Simulation summary

With BEEF-vdW, we obtain for Mg₂AgAlTe₄ (I4̄2m) (-0.5% biaxial strain in the (100) plane) a CBM effective mass of 0.15 m₀. With HSE06+D3, we obtain for XeF₂ (xenon difluoride) (I4/mmm) (+0.75% uniaxial strain along [001]) a CBM effective mass of 1.45 m₀. With r²SCAN, we obtain for B₆As₅Sb (Pm) (remark: doubtful) a CBM effective mass of 0.29 m₀. With HSE06+D3, we obtain for Si₂H₄O₂SSe (Pc) (remark: doubtful: the k-points may have missed a band edge, or a crossing of bands) a CBM effective mass of 1.15 m₀. Calculations on C₂H₉N₁₁O₈ (C2/c) (at 2 GPa) with rVV10 (remark: doubtful: two programs disagree under rVV10) yield a CBM effective mass of 5.16 m₀. With HLE17, we obtain for NaCl (sodium chloride) (R3m) a CBM effective mass of 0.56 m₀. With HSE, we obtain for ordered Mg₀.₈Zn₀.₂Se₀.₂Te₀.₈ (Cm) (+2.25% biaxial strain in the (001) plane, other dimensions held) a CBM effective mass of 0.17 m₀. Calculations on SrAlGeH (P3m1) (-1% biaxial strain in the (10-10) plane) with MS2 yield a CBM effective mass of 0.27 m₀. With AM05, we obtain for Ba3CaTe2Se2 (Imm2) a CBM effective mass of 0.35 m₀. Calculations on SbOBr (antimony oxybromide) (P4/nmm) (+4.5% biaxial strain in the (001) plane, other dimensions held) with vdW-DF-cx (remark: doubtful: it relaxed to a cell whose proportions differ from the given one's by over 8%) yield a CBM effective mass of 0.33 m₀. Measurements on unstrained BaTiO3 (phase not stated) find an electron mass of 10 m_e (smallest effective mass, slightly oxygen-deficient). With PBEsol+D3(BJ)-ATM, we obtain for BaTiO3 (Amm2) (+3.6% shear strain between [001] and [010]) (remark: doubtful) a CBM effective mass of 0.58 m₀. Calculations on ordered Ga₀.₅Al₀.₅N (Cm) with LDA yield a CBM effective mass of 0.25 m₀.